DFT results

Formula	Symmetry	System	Theory	Result	observed
Pt<sub>8</sub>Al<sub>21</sub>	I4<sub>1</sub>/a, No. 88	Co substitutional on Pt (CoPt) (10-fold site), 1-in-16 replacement	DFT-r2SCAN	a-axis length 12.94 angstrom; c-axis lattice parameter 10.64 angstrom; average nearest-neighbor distance at the 10-coordinate dopant site 2.556 angstrom; change in average atomic volume -0.742 %	-
In<sub>6</sub>NP<sub>3</sub>As<sub>2</sub>	Pm, No. 6	Pb substitutional on In (PbIn) (site 2 of 6), 1-in-12 replacement	DFT-r2SCAN	a-axis length 7.174 angstrom; unit cell dimension b 4.141 angstrom; c-axis lattice parameter 10.09 angstrom; average nearest-neighbor distance at the 4-coordinate dopant site 2.668 angstrom; change in average atomic volume 1.522 %	-
Ba2IrAgN	P4/mmm	-	DFT-r2SCAN	a-axis length 5.804 angstrom; c-axis lattice parameter 3.774 angstrom	-
Ba<sub>2</sub>WO<sub>5</sub>	Pnma, No. 62	Pb substitutional on W (PbW), 1-in-4 replacement	DFT-r2SCAN	a-axis length 7.588 angstrom; unit cell dimension b 5.763 angstrom; c-axis lattice parameter 11.58 angstrom; change in average atomic volume 3.093 %	-
BaScTe<sub>3</sub>	P-1, No. 2	Lu substitutional on Sc (LuSc), 1-in-6 replacement	DFT-PBEsol	a-axis length 6.011 angstrom; unit cell dimension b 7.903 angstrom; c-axis lattice parameter 8.393 angstrom; average nearest-neighbor distance at the 6-coordinate dopant site 2.989 angstrom; change in average atomic volume 0.907 %	-
TaCo<sub>3</sub>	I4/mmm, No. 139	-	DFT-PBEsol	a-axis length 3.599 angstrom; c-axis lattice parameter 14.34 angstrom; mass per unit volume 12.79 g/cc; average nearest-neighbor distance 2.534 angstrom; minimum distance between any two atoms 2.530 angstrom	TaCo3 (α, Cu3Au type, Pm-3m): density 12.25 g/cm³ (X-ray density, metastable phase, X-ray diffraction)
TaMoAs<sub>2</sub>	P-3m1, No. 164	-	DFT-r2SCAN	a-axis length 3.360 angstrom; c-axis lattice parameter 6.841 angstrom; mass per unit volume 10.60 g/cc; average nearest-neighbor distance 2.575 angstrom; minimum distance between any two atoms 2.564 angstrom	-
NiIn6Bi2	P-62m	-	DFT-r2SCAN	a-axis length 7.963 angstrom; c-axis lattice parameter 4.231 angstrom; mass per unit volume 8.331 g/cc; average nearest-neighbor distance 2.864 angstrom; minimum distance between any two atoms 2.775 angstrom	-
Mn<sub>3</sub>PtN	P-4m2, No. 115	-	DFT-r2SCAN	a-axis length 3.992 angstrom; c-axis lattice parameter 3.927 angstrom	-
Ta3Ru	Pm-3n	Pd substituting for Ru, 1 in 8	DFT-r2SCAN	a-axis length 5.139 angstrom; average nearest-neighbor distance at the 12-coordinate dopant site 2.902 angstrom; change in average atomic volume 0.252 %	-
AgCuPS<sub>4</sub>	I-4, No. 82	Ge substitutional on P (GeP), 1-in-5 replacement	DFT-r2SCAN	a-axis length 5.920 angstrom; c-axis lattice parameter 8.670 angstrom; average nearest-neighbor distance at the 4-coordinate dopant site 2.215 angstrom; change in average atomic volume 0.348 %	-
Fe4CoPd2Ni	P4/mmm	-	DFT-r2SCAN	a-axis length 5.290 angstrom; c-axis lattice parameter 3.596 angstrom	-